First-principles data

ZnInGaO4 (R3m), V on Zn's site, ordered model, charge +1, 2 unpaired electrons | r2SCAN | on-site IFC of V (softest axis): 17.1 eV/Å² | intermediate principal value of the onsite force-constant tensor Φii of the vanadium atom: 23.3 eV/Å² | V self-force constant along the stiffest principal axis: 23.3 eV/Å²